Calculated properties

| crystal | case | theory | remark | ¹⁷O quadrupole coupling C_Q (eQV_zz/h) [MHz] |
|---|---|---|---|---|
| low-density amorphous InGaZnO$_{4}$ (5.53 g/cm³) | O atom (bonded to 1 In and 2 Ga; 2.53 Å from the defect) at interstitial H (charge +1; as a hydroxyl; nearest metals Zn at 2.3 Å, Zn at 2.4 Å, In at 2.5 Å, Ga at 2.7 Å and Ga at 3.4 Å) | LAK on r²SCAN geometries | such values missed their lab check; a learned potential made the glass | 4.29 |